{"formula": "MgAg5 intermetallic", "sg": "C2/m, no. 12", "xc": "DFT-PBEsol", "bulk modulus [GPa]": 104}
{"formula": "cerium iron germanide (Ce2FeGe4)", "sg": "Amm2, no. 38", "xc": "AM05+U", "calculated energy band gap [eV]": 0.0}